We ran r²SCAN on an In(Ni) center in cubic nickel monoaluminide [Pm3̄m] (remark: not checked against measurements) and found that its E_f − E_f,min for In sites, Ni-rich limit bounded by zero native defect formation energy is 2.83 eV, its E_f − E_f,min for In sites, Al-rich limit bounded by zero native defect formation energy is 0.78 eV and its formation energy relative to the most stable In site, at the midpoint of the chemical potential range is 1.81 eV.
We ran RPBE on an In(Co) center in cubic cobalt monosilicide [P2₁3] (remark: not checked against measurements; may not be converged with the cell's size) and found that its E_f − E_f,min for In sites, Co-rich limit bounded by zero native defect formation energy is 3.73 eV, its E_f − E_f,min for In sites, Si-rich limit bounded by zero native defect formation energy is 0.28 eV and its formation energy relative to the most stable In site, at the midpoint of the chemical potential range is 2.00 eV.